Formula; Method; Remark; Maximum possible log10 k∞ at 200 °C, k∞ in s⁻¹; Maximum possible log10 k∞ at 300 °C, k∞ in s⁻¹; Maximum possible log10 k∞ at 400 °C, k∞ in s⁻¹
gas-phase reaction Ti(NiPr2)(OMe)3 → Ti(OMe)3 + NiPr2; a collision-limit estimate on ωB97M(2)//PBE0-D3(BJ); not checked against measurements; -12.2; -6.4; -2.4